When an ultrathin sheet of hafnium tantalum selenide HfTaSe4 (space group C2/m) (1 layer) is calculated with PBE (remark: doubtful), the DOS near E_F (about ±0.2 eV) is 0.378 states/eV per atom.
When the Mo (001) surface (space group Im-3m) (4.7 Å film) is calculated with PW91, the DOS near E_F (about ±0.2 eV) is 2.227 states/eV per atom.
When the (010) surface of ruthenium aluminum nitride RuAl2N3 (space group Pmmn) (8.3 Å film) is calculated with LDA, the DOS near E_F (about ±0.2 eV) is 0.500 states/eV per atom.
When a (111) surface slab of Fe3Pt intermetallic (about 11 Å thick, with Mn for the outermost Fe) is calculated with PBEsol, the DOS near E_F (about ±0.2 eV) is 1.245 states/eV per atom, the spin polarisation of the electronic states near the Fermi level is -37.24 % and the max. atomic spin moment m_s is 3.339 μB.
When the (001) surface of orthorhombic CuS (space group Cmcm) (21.9 Å film) is calculated with PBE, the DOS near E_F (about ±0.2 eV) is 0.254 states/eV per atom.
When the alpha-Co (10-10) surface (space group P63/mmc) (12.8 Å film) is calculated with PBEsol, the DOS near E_F (about ±0.2 eV) is 0.881 states/eV per atom, the spin polarisation of the electronic states near the Fermi level is -62.79 % and the max. atomic spin moment m_s is 1.827 μB.
When the (001) surface of MoAlB MAB phase (space group Cmcm) (6.2 Å film) is calculated with PBEsol, the DOS near E_F (about ±0.2 eV) is 0.687 states/eV per atom.
When the (110) surface of ZnPb intermetallic (space group Pm-3m) (15.5 Å film) is calculated with WC, the DOS near E_F (about ±0.2 eV) is 0.474 states/eV per atom.
When B2 CaCd is calculated with RPBE, the DOS near E_F (about ±0.2 eV) is 0.624 states/eV per atom.
We ran PBE on the TaNbCN (010) surface (space group Cm) (4.5 Å film) and found that its DOS near E_F (about ±0.2 eV) is 0.684 states/eV per atom.
We ran PBE on the (11-20) surface of LiPt intermetallic (space group P-6m2) (5.5 Å film) (remark: doubtful) and found that its DOS near E_F (about ±0.2 eV) is 0.331 states/eV per atom.
When a (111) surface slab of Au3Cu intermetallic (about 9 Å thick) is calculated with optB86b-vdW (remark: doubtful), the DOS near E_F (about ±0.2 eV) is 0.238 states/eV per atom.
When the niobium nickel silicide NbNiSi (space group F-43m) is calculated with WC, the DOS near E_F (about ±0.2 eV) is 0.962 states/eV per atom and the mean magnitude of the group velocity on the Fermi surface is 3.048 10⁵ m/s.
When FeCoMnNi intermetallic (space group P4mm) is calculated with PBE, the DOS near E_F (about ±0.2 eV) is 0.864 states/eV per atom, the mean magnitude of the group velocity on the Fermi surface is 2.493 10⁵ m/s, the spin polarisation of the electronic states near the Fermi level is -64.12 % and the max. atomic spin moment m_s is 3.244 μB.
When MnP-type PdSi is calculated with PBEsol, the DOS near E_F (about ±0.2 eV) is 0.276 states/eV per atom.
When a (10-11) film of Li3Al2 (about 11 Å thick ({411} on the underlying cubic axes)) is calculated with PBE+D3, the DOS near E_F (about ±0.2 eV) is 0.303 states/eV per atom.
When the (110) surface of B2 HfRu (space group Pm-3m) (13.6 Å film) is calculated with PW91+SOC, the DOS near E_F (about ±0.2 eV) is 0.537 states/eV per atom.
When the (010) surface of LiMg2Sn intermetallic (space group Cm) (6.5 Å film) is calculated with LDA, the DOS near E_F (about ±0.2 eV) is 0.524 states/eV per atom.
When an ultrathin sheet of ZrSeTe (space group P3m1) (1 layer) is calculated with PBE+D3(BJ), the DOS near E_F (about ±0.2 eV) is 0.265 states/eV per atom.
When rutile VO2 (space group P42/mnm) is calculated with PBE, the DOS near E_F (about ±0.2 eV) is 0.785 states/eV per atom.
When a (100) film of WO2 (about 10 Å thick, with S for the outermost O) is calculated with r²SCAN, the DOS near E_F (about ±0.2 eV) is 0.368 states/eV per atom.
We ran PBE on the (100) surface of Hf3Zr2N5 (space group C2/m) (4.7 Å film) and found that its DOS near E_F (about ±0.2 eV) is 0.320 states/eV per atom.
We ran r²SCAN on TaMo (space group Cmmm) and found that its DOS near E_F (about ±0.2 eV) is 0.662 states/eV per atom and its mean magnitude of the group velocity on the Fermi surface is 7.012 10⁵ m/s.
We ran PBE on Y2In intermetallic (space group P63/mmc) and found that its DOS near E_F (about ±0.2 eV) is 1.299 states/eV per atom.
We ran r²SCAN on a (100) surface slab of CoCuAl intermetallic (about 7 Å thick) (remark: doubtful) and found that its DOS near E_F (about ±0.2 eV) is 0.864 states/eV per atom.
We ran PBEsol on the (010) surface of magnesium antimonide MgSb2 (space group P21/m) (10.1 Å film) and found that its DOS near E_F (about ±0.2 eV) is 0.262 states/eV per atom.
We ran PBEsol on the (10-10) surface of niobium rhenium silicide NbReSi (space group P-62m) (5.9 Å film) and found that its DOS near E_F (about ±0.2 eV) is 1.006 states/eV per atom.
When the 4H-Cu (0001) surface (space group P63/mmc) (4.1 Å film) is calculated with LDA (VWN), the DOS near E_F (about ±0.2 eV) is 0.349 states/eV per atom.
When the alpha-ZrSi (100) surface (10.4 Å film) is calculated with PBEsol, the DOS near E_F (about ±0.2 eV) is 0.544 states/eV per atom.
We ran PBEsol on the NaTl-type LiZn (111) surface (3.5 Å film) (remark: doubtful) and found that its DOS near E_F (about ±0.2 eV) is 0.575 states/eV per atom.
We ran PBE on Nb2AlC MAX phase (space group P63/mmc) and found that its DOS near E_F (about ±0.2 eV) is 0.404 states/eV per atom.
When the fcc Ni (001) surface (3.5 Å film) is calculated with vdW-DF-cx, the DOS near E_F (about ±0.2 eV) is 1.804 states/eV per atom, the spin polarisation of the electronic states near the Fermi level is -78.64 % and the max. atomic spin moment m_s is 0.716 μB.